Q: What does DD-PBE0 on HSE06 geometries give for N on O's site in rutile GeO2 (P42/mnm) (charge 0, spin 1/2, about C2v symmetry, nucleus: Ge with 5 O at 1.88 to 1.89 Å and 1 N at 1.93 Å, 1.93 Å from the atom with the most spin)?
A: The quadrupole coupling eQVzz/h of ⁷³Ge is -15.2 MHz and the net spin on the atom (in its Voronoi cell) is -0.007 electrons.